Calculations on an ordered monolayer of the carboxylic acid C7HF5O2 (R-COOH → RCOO* + H*, R = pentafluorophenyl, H* on a surface anion) on pristine m-ZrO2(-111) (3.38 × 10¹⁴ molecules/cm², 3 per cell) with rev-vdW-DF2 (remark: this kind of calculation missed its lab check) yield a monolayer thickness (top atom of the uncoated surface to top atom of the molecules, excluding H) of 7.1 Å. Calculations on an ordered monolayer of the sulfonic acid C6H6O3S (R-SO3H → RSO3* + ½ H2, R = phenyl) on Ta(110) (clean surface) (3.72 × 10¹⁴ molecules/cm², 2 per cell) with rev-vdW-DF2 (remark: this kind of calculation missed its lab check; a ring has leant over, and binds through its carbons) yield a monolayer thickness (top atom of the uncoated surface to top atom of the molecules, excluding H) of 4.9 Å. Calculations on an ordered monolayer of the alcohol C8H18O (R-OH → RO* + ½ H2, R = octyl) on Pt(111) (clean surface) (3.75 × 10¹⁴ molecules/cm², 1 per cell) with rev-vdW-DF2 (remark: this kind of calculation missed its lab check) yield a monolayer thickness (top atom of the uncoated surface to top atom of the molecules, excluding H) of 8.3 Å. With rev-vdW-DF2, we obtain for an ordered monolayer of the alcohol C8H18O (R-OH → RO* + H*, R = octyl, H* on a surface anion) on uncoated beta-Ga2O3(010) (2.91 × 10¹⁴ molecules/cm², 2 per cell) (remark: this kind of calculation missed its lab check; includes a rearrangement of the surface) a monolayer thickness (top atom of the uncoated surface to top atom of the molecules, excluding H) of 6.7 Å. With rev-vdW-DF2, we obtain for an ordered monolayer of the amine C10H6F17N (R-NH2 → RNH2*, R = 1H,1H,2H,2H-perfluorodecyl) on bare tetragonal SrTiO3(001), TiO2-ended (3.3 × 10¹⁴ molecules/cm², 1 per cell) (remark: this kind of calculation missed its lab check) a monolayer thickness (top atom of the uncoated surface to top atom of the molecules, excluding H) of 12.9 Å. Calculations on an ordered monolayer of the alcohol C10H5F17O (R-OH → RO* + ½ H2, R = 1H,1H,2H,2H-perfluorodecyl) on Al(111) (clean surface) (3.63 × 10¹⁴ molecules/cm², 1 per cell) with rev-vdW-DF2 (remark: this kind of calculation missed its lab check) yield a monolayer thickness (top atom of the uncoated surface to top atom of the molecules, excluding H) of 14.2 Å.